Relaxed structures from a DFT study of these cases:
- an As vacancy with added H near the interface of Al2O3 on Ga-terminated GaAs(001)
- an As vacancy near the interface of Al2O3 on Ga-terminated GaAs(001)

They can include metastable forms and reference structures, such as a clean host or a free molecule. Learned potentials proposed many of the starting structures, and made any amorphous part.

A periodic cell (Al56As47Ga56H3O95, charge -1, net moment 1 μB), relaxed in HSE06:
257
Lattice="11.3358 0 0 0 11.3358 0 -0.0466 0.1965 31.2178" pbc="T T T"
Ga 8.652 8.701 0.15
O 1.735 4.096 0.221
Ga 2.564 8.832 0.222
Ga 8.151 2.746 0.261
Ga 5.786 5.503 0.328
Ga 0.116 11.259 0.316
Ga 5.247 0.475 0.47
Ga 2.844 2.906 0.965
As 9.792 4.301 1.388
As 1.238 7.165 1.473
As 7.043 7.275 1.488
As 4.079 10.065 1.704
As 9.866 10.064 1.742
As 1.31 1.347 1.917
As 6.933 1.467 1.873
As 4.343 4.447 1.957
Ga 8.428 5.744 2.926
Ga 11.184 2.97 3.005
Ga 2.658 5.846 3.046
Ga 5.575 8.607 3.01
Ga 11.26 8.534 3.061
Ga 8.407 0.045 3.206
Ga 5.662 2.965 3.342
Ga 2.748 11.35 3.302
As 9.8 1.569 4.517
As 1.283 4.357 4.462
As 9.806 7.129 4.456
As 4.118 7.235 4.472
As 6.946 9.963 4.543
As 4.156 1.512 4.623
As 7.093 4.44 4.577
As 1.277 9.93 4.591
Ga 11.202 0.098 5.932
Ga 11.213 5.748 5.93
Ga 5.54 5.804 5.911
Ga 8.389 8.537 5.926
Ga 5.557 0.071 6.011
Ga 2.679 2.944 5.957
Ga 8.422 2.956 5.998
Ga 2.729 8.578 5.999
As 4.13 4.367 7.331
As 9.786 10 7.333
As 1.269 1.505 7.374
As 6.983 1.517 7.374
As 9.819 4.36 7.411
As 1.282 7.164 7.375
As 6.945 7.18 7.376
As 4.106 10.016 7.42
Ga 2.652 0.083 8.844
Ga 8.39 0.08 8.785
Ga 5.523 2.923 8.77
Ga 11.192 2.904 8.825
Ga 2.716 5.762 8.779
Ga 8.357 5.763 8.817
Ga 5.542 8.604 8.82
Ga 11.196 8.602 8.798
As 4.116 1.502 10.197
As 9.773 1.474 10.247
As 1.294 4.341 10.169
As 6.937 4.318 10.207
As 4.094 7.199 10.21
As 9.758 7.213 10.223
As 6.978 10.023 10.204
As 1.204 10.019 10.29
Ga 5.556 0.089 11.622
Ga 2.665 2.905 11.59
Ga 5.521 5.766 11.597
Ga 11.217 5.772 11.573
Ga 8.316 2.865 11.657
Ga 2.667 8.598 11.676
Ga 8.363 8.642 11.699
Ga 11.081 11.399 11.802
As 9.826 4.307 12.944
As 4.037 4.376 12.952
As 6.903 7.192 13.011
As 4.162 10.003 13.023
As 1.298 1.512 13.066
As 6.888 1.486 13.123
As 1.221 7.163 13.067
As 9.572 10.062 13.311
Ga 8.436 5.778 14.273
Ga 2.835 0.152 14.442
Ga 5.39 2.977 14.385
Ga 11.211 2.96 14.456
Ga 2.661 5.706 14.457
Ga 5.441 8.511 14.523
Ga 11.186 8.631 14.522
Ga 7.942 11.425 14.967
H 6.394 9.354 15.447
As 6.955 4.418 15.579
As 9.839 1.492 15.845
As 1.534 9.955 15.778
As 9.811 7.048 15.859
As 3.96 7.121 15.892
As 4.114 1.616 15.985
As 1.304 4.282 15.959
Ga 8.274 2.972 16.935
Ga 0.205 0.185 17.011
Ga 6.107 0.436 16.972
Ga 5.626 5.798 17.064
Ga 0.164 5.974 17.353
Ga 8.252 8.088 17.492
Ga 2.391 2.711 17.597
Ga 2.698 8.543 17.632
O 7.022 1.872 17.927
O 0.968 7.653 17.919
O 6.706 7.08 17.972
H 5.044 4.707 18.084
O 1.311 1.225 18.201
O 5.099 11.103 18.449
O 8.766 3.745 18.51
O 11.238 10.37 18.479
O 4.373 8.313 18.617
Al 11.195 8.659 18.864
O 2.835 3.896 18.979
O -0.017 5.064 18.955
O 9.6 7.839 18.966
O 2.45 10.008 19.148
Al 7.624 2.473 19.526
Al 5.882 7.569 19.532
Al 1.206 11.268 19.543
Al 10.1 3.885 19.72
Al 4.144 9.701 19.7
Al 5.366 0.756 19.838
Al 4.446 4.052 20.007
O 6.468 3.79 20.123
Al 1.449 4.728 20.133
O 4.979 6.04 20.228
O 7.032 0.736 20.292
O 9.204 2.324 20.34
O 1.94 6.578 20.299
O 0.403 3.158 20.395
O 7.401 6.898 20.435
O 6.151 9.254 20.439
O 4.451 2.181 20.465
Al 8.947 7.657 20.622
O 0.129 8.631 20.639
Al 7.303 5.194 20.841
O 10.982 11.299 20.806
O 9.116 4.924 20.911
O 1.955 0.873 21.001
Al 3.529 6.691 21.023
O 4.427 11.018 20.976
O 3.902 8.44 21.125
O 8.82 9.363 21.1
Al 7.401 10.493 21.181
O 3.157 4.615 21.257
Al 9.8 1.126 21.368
Al 0.649 7.07 21.429
Al 3.573 1.108 21.626
Al 10.484 9.803 21.591
Al 0.971 2.172 21.696
O 0.381 5.295 21.688
O 9.972 7.152 22.076
O 8.623 0.24 22.233
Al 5.115 9.222 22.196
Al 10.068 5.268 22.421
O 6.811 5.207 22.555
O 10.82 1.831 22.651
O 6.527 10.31 22.821
O 2.144 2.809 22.857
O 3.588 6.566 22.894
Al 2.991 4.484 23.017
O 1.11 7.684 23.04
O 6.092 7.857 23.042
O 4.047 0.851 23.324
O 6.719 2.12 23.26
Al 5.423 6.173 23.318
O 10.791 9.693 23.339
O 9.073 3.863 23.351
Al 7.282 3.798 23.527
O 3.78 9.42 23.54
O 4.648 4.391 23.605
Al 7.7 0.352 23.746
Al 10.717 7.635 23.827
Al 2.709 7.936 23.782
Al 9.886 2.455 24.014
O 10.676 5.842 24.054
Al 7.176 8.869 24.087
Al 5.353 1.617 24.228
O 1.544 0.698 24.263
Al 3.121 10.918 24.364
Al 0.429 10.682 24.468
Al 1.564 2.606 24.604
O 2.061 4.479 24.575
O 8.274 10.201 24.58
O 8.808 7.823 24.692
O 8.79 1.401 24.846
O 11.186 3.093 24.987
O 1.823 9.696 24.97
O 5.316 6.289 25.073
O 6.444 0.509 25.188
O 6.826 4.209 25.168
Al 5.013 4.459 25.385
Al 10.899 4.812 25.415
O 4.669 2.646 25.461
O 2.379 7.206 25.474
Al 9.528 9.393 25.489
O 11.066 8.195 25.568
O 6.135 8.963 25.613
O 10.657 10.789 25.824
O 4.019 11.414 25.854
Al 2.273 5.485 26.023
Al 1.381 8.491 26.2
O 9.411 5.137 26.341
Al 5.868 7.341 26.329
Al 5.662 10.538 26.337
Al 7.806 1.162 26.406
O 2.04 2.305 26.366
Al 8.976 7.115 26.495
Al 3.711 1.726 26.559
O 3.784 4.873 26.645
Al 7.616 4.58 26.718
O 0.652 5.248 26.75
O 7.356 6.517 26.811
O 7.933 2.788 27.042
O 8.913 8.931 27.088
O 4.634 7.254 27.584
Al 10.547 11.092 27.552
O 6.685 11.503 27.594
O 2.094 9.045 27.736
O 9.08 0.686 27.796
Al 0.868 2.312 27.756
O 6.066 4.542 27.803
O 4.82 9.864 27.808
O 0.701 0.572 28.023
O 10.681 3.171 27.992
O 9.951 6.929 27.992
Al 10.407 5.188 28.092
O 4.353 1.681 28.177
Al 4.523 5.554 28.254
Al 9.021 2.665 28.428
Al 3.749 8.561 28.37
O 11.018 9.717 28.524
O 8.632 4.523 28.748
Al 4.842 11.33 28.741
Al 9.67 8.56 28.759
Al 1.432 10.371 28.912
O 1.873 2.856 29.095
O 3.04 5.401 29.098
Al 7.698 11.464 29.199
Al 6.958 4.873 29.291
O 3.033 11.307 29.267
Al 3.143 1.731 29.499
O 0.101 5.36 29.577
O 5.688 6.041 29.734
O 8.417 9.849 29.703
Al 1.72 4.593 29.769
O 8.29 1.855 29.872
O 3.499 8.508 30.045
O 6.006 11.462 30.064
H 10.751 0.961 30.398
O 9.776 7.732 30.463
O 1.183 10.172 30.698
O 6.9 4.232 30.92
O 3.925 1.977 31.033
Ga 10.851 6.263 31.135

A periodic cell (Al56As47Ga56H3O95, charge -2), relaxed in HSE06:
257
Lattice="11.3358 0 0 0 11.3358 0 -0.0466 0.1965 31.2178" pbc="T T T"
O 1.738 4.09 0.225
Ga 8.66 8.703 0.152
Ga 2.56 8.829 0.218
Ga 8.157 2.75 0.255
Ga 5.796 5.5 0.332
Ga 0.124 11.258 0.317
Ga 5.255 0.474 0.475
Ga 2.856 2.907 0.972
As 9.812 4.29 1.375
As 1.257 7.151 1.462
As 7.071 7.261 1.48
As 4.1 10.049 1.69
As 9.893 10.049 1.737
As 1.338 1.33 1.911
As 6.959 1.453 1.863
As 4.368 4.434 1.956
Ga 8.462 5.73 2.925
Ga 11.214 2.955 2.997
Ga 2.689 5.837 3.041
Ga 5.61 8.596 3
Ga 11.296 8.521 3.059
Ga 8.443 0.031 3.198
Ga 5.697 2.952 3.34
Ga 2.786 11.336 3.298
As 1.329 4.332 4.442
As 9.855 7.104 4.445
As 9.846 1.543 4.5
As 4.171 7.213 4.451
As 7 9.937 4.526
As 4.204 1.489 4.614
As 7.141 4.417 4.566
As 1.329 9.905 4.581
Ga 11.258 0.074 5.923
Ga 11.272 5.721 5.919
Ga 5.597 5.787 5.905
Ga 8.449 8.514 5.923
Ga 5.627 0.052 5.996
Ga 2.731 2.923 5.951
Ga 8.476 2.925 5.986
Ga 2.799 8.555 5.983
As 4.199 4.339 7.312
As 1.369 7.124 7.343
As 9.859 9.967 7.321
As 1.331 1.474 7.355
As 7.054 1.485 7.361
As 9.891 4.315 7.38
As 7.017 7.148 7.364
As 4.199 9.978 7.388
Ga 5.596 2.897 8.761
Ga 11.25 2.862 8.824
Ga 2.796 5.73 8.775
Ga 8.434 5.706 8.791
Ga 5.644 8.592 8.821
Ga 11.299 8.562 8.771
Ga 2.753 11.383 8.798
Ga 8.473 11.387 8.787
As 1.381 4.29 10.148
As 9.852 1.437 10.248
As 4.2 1.455 10.158
As 7.034 4.262 10.193
As 9.875 7.134 10.153
As 4.194 7.17 10.186
As 1.337 9.979 10.23
As 7.083 9.991 10.21
Ga 5.703 0.14 11.627
Ga 2.75 2.84 11.566
Ga 5.627 5.734 11.566
Ga 11.3 5.706 11.56
Ga 8.603 8.634 11.639
Ga 8.331 2.758 11.711
Ga 2.781 8.569 11.662
Ga 11.213 11.316 11.748
As 9.922 4.214 12.921
As 4.147 4.307 12.894
As 7.115 7.143 12.908
As 1.327 7.11 13.031
As 4.287 10.005 12.984
As 1.371 1.478 13.057
As 7.064 1.319 13.244
As 9.718 10.086 13.235
Ga 5.549 2.917 14.298
Ga 8.567 5.698 14.252
Ga 2.935 0.147 14.422
Ga 2.704 5.577 14.368
Ga 5.729 8.529 14.358
Ga 11.308 8.667 14.411
Ga 11.207 2.84 14.529
As 7.098 4.338 15.572
As 4.246 6.97 15.602
As 9.788 1.205 15.684
As 9.902 7.069 15.791
As 1.653 9.947 15.775
As 4.086 1.75 15.943
As 1.282 4.332 15.957
Ga 6.779 9.976 16.049
Ga 8.375 2.765 16.872
Ga 0.24 0.209 16.982
Ga 5.759 5.718 17.018
Ga 5.773 0.536 17.191
Ga 2.973 8.254 17.163
H 7.98 9.41 17.189
Ga 0.179 6.078 17.366
Ga 8.407 7.785 17.528
Ga 2.373 2.791 17.555
O 6.954 1.862 17.918
O 6.661 7.153 17.94
O 1.242 7.657 17.879
H 5.025 4.749 18.028
O 1.326 1.308 18.201
O 8.742 3.677 18.45
O 4.285 8.452 18.54
O 11.257 10.444 18.476
O 4.693 11.256 18.662
O 11.287 5.094 18.932
O 2.816 3.92 19.01
O 9.521 7.663 18.953
Al 0.726 8.951 18.986
Al 7.546 2.509 19.48
Al 5.803 7.639 19.513
O 2.146 10.021 19.464
Al 1.066 0.151 19.592
Al 10.025 3.922 19.683
Al 3.914 9.772 19.701
Al 5.226 0.769 20.06
O 6.382 3.827 20.095
Al 4.378 4.074 20.055
Al 1.38 4.758 20.108
O 4.883 6.077 20.173
O 6.927 0.735 20.3
O 1.852 6.608 20.319
O 9.082 2.385 20.389
O 0.311 3.185 20.369
O 6.08 9.318 20.421
O 7.29 6.945 20.451
Al 8.891 7.653 20.561
O 0.099 8.633 20.633
O 4.377 2.228 20.659
Al 7.215 5.237 20.823
O 10.885 11.361 20.793
O 9.032 4.971 20.876
O 1.845 0.987 21.049
Al 3.452 6.698 21.024
O 3.845 8.443 21.08
O 8.765 9.368 21.06
Al 7.352 10.494 21.165
O 4.274 11.007 21.155
O 3.091 4.671 21.286
Al 9.708 1.175 21.379
Al 0.541 7.07 21.441
Al 10.428 9.816 21.521
Al 0.875 2.285 21.724
O 0.307 5.282 21.694
Al 3.424 1.177 21.763
O 9.924 7.167 22.054
O 8.554 0.25 22.228
Al 5.013 9.305 22.159
Al 9.985 5.286 22.403
O 6.724 5.231 22.54
O 10.742 1.883 22.658
O 6.47 10.337 22.821
O 2.102 2.838 22.879
O 3.529 6.595 22.905
Al 2.934 4.533 23.044
O 6.002 7.902 23.028
O 1.041 7.682 23.05
O 6.656 2.146 23.262
O 9 3.893 23.334
Al 5.362 6.22 23.323
O 10.735 9.715 23.292
O 3.966 0.896 23.426
Al 7.212 3.827 23.511
O 3.696 9.445 23.542
O 4.585 4.416 23.635
Al 7.636 0.369 23.735
Al 10.641 7.659 23.813
Al 2.636 7.959 23.784
Al 9.815 2.497 24.024
O 10.603 5.862 24.041
Al 7.094 8.908 24.06
O 1.472 0.718 24.274
Al 5.31 1.658 24.258
Al 0.358 10.694 24.436
Al 3.057 10.93 24.411
Al 1.509 2.618 24.623
O 1.986 4.512 24.59
O 8.209 10.223 24.579
O 8.757 7.845 24.675
O 8.732 1.42 24.836
O 11.132 3.117 24.989
O 1.747 9.717 24.98
O 5.287 6.315 25.079
O 6.39 0.529 25.193
O 6.793 4.234 25.161
Al 4.985 4.488 25.404
Al 10.875 4.844 25.401
O 4.651 2.675 25.509
O 2.327 7.231 25.482
Al 9.458 9.409 25.484
O 11.002 8.204 25.563
O 6.086 8.985 25.61
O 10.596 10.8 25.803
O 3.962 11.418 25.901
Al 2.233 5.514 26.036
Al 1.316 8.507 26.206
O 9.384 5.152 26.331
Al 5.847 7.363 26.332
Al 5.623 10.556 26.344
Al 7.769 1.172 26.401
O 2.007 2.326 26.373
Al 8.955 7.128 26.483
Al 3.679 1.743 26.581
O 3.744 4.904 26.648
Al 7.594 4.597 26.71
O 0.61 5.277 26.755
O 7.333 6.533 26.807
O 7.905 2.8 27.032
O 8.869 8.939 27.087
Al 10.518 11.099 27.532
O 6.663 0.177 27.59
O 4.614 7.267 27.586
O 2.067 9.053 27.731
O 9.055 0.697 27.781
Al 0.84 2.315 27.767
O 6.037 4.556 27.789
O 4.803 9.872 27.82
O 0.673 0.574 28.009
O 10.657 3.179 27.988
O 9.928 6.941 27.983
Al 10.39 5.202 28.084
O 4.331 1.695 28.195
Al 4.498 5.571 28.26
Al 8.997 2.674 28.415
Al 3.723 8.571 28.364
O 10.994 9.719 28.497
O 8.607 4.534 28.728
Al 9.643 8.568 28.753
Al 4.817 11.339 28.751
Al 1.405 10.374 28.905
O 1.85 2.855 29.101
O 3.013 5.409 29.096
Al 7.682 11.469 29.194
Al 6.934 4.871 29.28
O 3.004 11.314 29.265
Al 3.122 1.735 29.516
O 0.085 5.36 29.571
O 5.666 6.035 29.735
O 8.409 9.856 29.7
Al 1.702 4.595 29.775
O 8.278 1.859 29.858
O 3.487 8.506 30.036
O 5.997 11.465 30.058
H 10.761 0.967 30.399
O 9.776 7.738 30.451
O 1.167 10.157 30.685
O 6.9 4.228 30.907
O 3.93 1.974 31.034
Ga 10.848 6.27 31.134

A periodic cell (Al56As47Ga56H3O95, charge +3, net moment 1 μB), relaxed in HSE06:
257
Lattice="11.3358 0 0 0 11.3358 0 -0.0466 0.1965 31.2178" pbc="T T T"
Ga 8.638 8.723 0.154
Ga 2.587 8.846 0.2
Ga 8.16 2.767 0.279
Ga 0.115 11.29 0.284
Ga 5.256 0.507 0.418
Ga 5.69 5.47 0.386
Ga 2.935 3.036 0.817
As 9.795 4.339 1.396
As 7.002 7.298 1.444
As 1.253 7.191 1.463
As 4.078 10.123 1.67
As 9.875 10.1 1.725
As 1.338 1.5 1.774
As 6.926 1.485 1.868
As 4.346 4.446 2.079
Ga 8.419 5.802 2.888
Ga 11.204 3.029 2.982
Ga 11.28 8.581 3.028
Ga 5.58 8.665 2.964
Ga 2.656 5.9 3.055
Ga 2.744 0.135 3.199
Ga 8.427 0.085 3.177
Ga 5.705 2.963 3.38
As 9.812 7.186 4.42
As 4.133 7.305 4.444
As 9.821 1.623 4.481
As 1.284 4.412 4.458
As 1.297 10.029 4.514
As 6.958 10.013 4.509
As 4.154 1.548 4.615
As 7.12 4.496 4.56
Ga 11.23 0.164 5.887
Ga 2.698 3.008 5.933
Ga 11.221 5.818 5.902
Ga 5.561 5.872 5.872
Ga 8.411 8.602 5.885
Ga 2.746 8.672 5.935
Ga 5.579 0.113 5.978
Ga 8.465 3.026 5.967
As 1.288 1.57 7.342
As 7.007 1.587 7.323
As 4.148 4.445 7.292
As 1.306 7.253 7.321
As 6.963 7.258 7.335
As 9.815 10.066 7.286
As 9.844 4.436 7.39
As 4.122 10.076 7.387
Ga 8.431 0.159 8.725
Ga 5.554 3.006 8.713
Ga 2.737 5.842 8.733
Ga 2.688 0.156 8.797
Ga 11.228 2.977 8.789
Ga 8.396 5.869 8.767
Ga 5.555 8.665 8.779
Ga 11.231 8.681 8.753
As 4.143 1.589 10.141
As 1.317 4.429 10.132
As 6.977 4.421 10.13
As 7.003 10.103 10.134
As 9.812 1.543 10.2
As 4.109 7.275 10.19
As 9.801 7.307 10.193
As 1.237 10.104 10.253
Ga 5.628 0.208 11.53
Ga 2.69 2.98 11.534
Ga 5.561 5.829 11.534
Ga 11.245 5.851 11.544
Ga 8.372 2.985 11.555
Ga 2.656 8.656 11.642
Ga 8.413 8.775 11.62
Ga 11.15 0.161 11.758
As 4.083 4.436 12.89
As 9.879 4.361 12.901
As 7.052 7.234 12.946
As 4.178 10.158 12.95
As 6.925 1.656 12.999
As 1.343 1.608 13.051
As 1.217 7.237 13.084
As 9.621 10.176 13.26
Ga 5.277 8.361 14.093
Ga 8.51 5.766 14.293
Ga 2.871 0.269 14.447
Ga 5.382 3.031 14.356
Ga 2.683 5.717 14.383
Ga 11.292 3.082 14.456
Ga 11.133 8.694 14.533
Ga 8.178 0.399 14.721
As 6.947 4.462 15.564
As 1.452 10.09 15.694
As 4.097 7.138 15.772
As 9.886 1.75 15.925
As 9.85 6.987 15.895
As 4.168 1.667 16.023
As 1.446 4.31 15.977
Ga 6.442 0.726 16.555
Ga 0.085 0.209 17.029
Ga 8.311 3.246 17.105
Ga 5.614 5.763 17.098
Ga 2.616 8.495 17.152
H 5.192 9.982 17.328
Ga 0.308 5.977 17.35
Ga 2.388 2.689 17.674
O 5.844 10.609 17.678
O 7.102 1.991 17.897
O 1.028 7.688 17.856
H 4.828 4.803 18.048
Ga 8.643 6.551 17.955
O 6.778 6.912 18.085
O 1.268 1.201 18.211
O 8.918 4.574 18.317
O 3.924 8.861 18.408
O 10.944 10.42 18.408
O 0.1 5.066 18.965
O 9.75 7.609 19.032
Al 0.08 8.773 18.965
O 2.813 3.841 19.074
Al 5.649 10.612 19.412
O 1.629 9.799 19.609
Al 0.898 11.417 19.634
Al 7.149 2.132 19.68
Al 10.098 3.96 19.679
Al 6.219 7.418 19.734
Al 3.252 9.374 19.92
O 8.949 2.321 20.024
O 6.837 0.378 20.107
O 6.448 3.769 20.104
O 6.359 9.169 20.144
Al 4.369 3.874 20.169
Al 1.444 4.729 20.198
O 5.048 6.204 20.328
O 4.153 10.872 20.293
O 0.279 3.095 20.397
O 1.923 6.697 20.392
O 7.673 6.757 20.506
O 4.493 2.224 20.632
Al 9.213 7.647 20.738
O 11.172 8.517 20.776
O 10.796 11.364 20.773
Al 7.42 5.04 20.925
O 1.893 0.9 21.001
O 9.196 4.741 21.015
Al 3.517 6.598 21.133
O 3.904 8.409 21.225
Al 3.653 0.924 21.325
Al 9.652 1.283 21.252
O 3.139 4.701 21.299
O 8.802 9.287 21.271
Al 7.434 10.402 21.269
Al 0.608 7.034 21.565
O 0.434 5.237 21.738
Al 10.424 9.894 21.695
Al 0.93 2.183 21.761
O 8.485 0.326 22.138
O 9.976 6.98 22.24
Al 10.113 5.128 22.532
Al 5.003 9.019 22.511
O 10.692 1.86 22.592
O 6.828 5.093 22.581
O 6.375 10.187 22.71
O 1.986 2.931 22.932
O 3.528 6.539 22.985
O 6.12 7.718 23.039
O 4.029 0.571 23.079
Al 2.892 4.523 23.131
O 6.678 2.023 23.231
O 1.049 7.637 23.171
Al 5.418 6.041 23.334
O 9.039 3.79 23.431
O 10.809 9.822 23.377
O 4.609 4.364 23.533
Al 7.256 3.683 23.578
O 3.705 9.25 23.701
Al 7.693 0.353 23.762
Al 10.678 7.464 23.958
Al 2.618 7.788 23.994
Al 5.25 1.422 24.089
Al 9.876 2.39 24.068
Al 7.245 8.709 24.108
O 10.726 5.691 24.151
O 1.552 0.697 24.264
Al 3.048 10.853 24.345
O 8.281 10.117 24.424
Al 0.417 10.716 24.55
Al 1.571 2.649 24.688
O 8.812 7.747 24.697
O 2.077 4.49 24.777
O 8.758 1.338 24.871
O 6.419 0.416 25.129
O 11.164 2.998 25.056
O 5.285 6.208 25.068
O 1.762 9.677 25.065
O 4.53 2.524 25.241
O 6.761 4.098 25.191
Al 4.962 4.334 25.306
Al 10.889 4.699 25.541
Al 9.514 9.382 25.487
O 11.015 8.156 25.622
O 6.145 8.891 25.565
O 2.31 7.136 25.674
O 4.02 11.371 25.758
O 10.6 10.792 25.868
Al 5.852 7.277 26.304
Al 1.316 8.474 26.311
Al 5.638 10.47 26.296
Al 7.755 1.135 26.435
O 2.014 2.246 26.414
O 9.365 5.087 26.39
Al 2.285 5.417 26.435
Al 3.69 1.677 26.495
Al 8.955 7.08 26.539
O 3.889 4.668 26.645
Al 7.568 4.543 26.733
O 7.334 6.473 26.78
O 0.56 5.11 26.908
O 7.906 2.755 27.062
O 8.866 8.902 27.07
O 4.664 7.221 27.583
Al 10.509 11.091 27.6
O 6.642 11.456 27.557
O 9.019 0.649 27.838
Al 0.832 2.302 27.792
O 6.083 4.521 27.834
O 2.074 9.041 27.807
O 4.772 9.831 27.759
O 9.895 6.903 28.043
O 0.666 0.565 28.071
O 4.361 1.655 28.099
O 10.627 3.11 28.064
Al 10.323 5.144 28.163
Al 4.489 5.508 28.176
O 2.681 5.641 28.422
Al 3.735 8.51 28.371
Al 8.967 2.643 28.472
O 10.993 9.691 28.522
Al 4.827 11.302 28.696
O 8.584 4.489 28.82
Al 9.634 8.553 28.77
Al 1.422 10.384 28.924
O 1.903 2.921 29.06
Al 7.672 11.44 29.195
Al 6.88 4.815 29.348
O 3.032 11.329 29.26
Al 3.167 1.759 29.439
Al 1.712 4.725 29.544
O 0.033 5.322 29.642
O 8.392 9.827 29.697
O 5.399 5.802 29.781
O 8.236 1.844 29.91
O 5.987 11.443 30.028
O 3.545 8.467 30.06
H 10.715 0.957 30.364
O 9.769 7.751 30.492
O 1.188 10.185 30.704
O 3.984 2.037 30.958
O 6.918 4.295 31.012
O 2.236 4.639 31.146
Ga 10.834 6.304 31.153
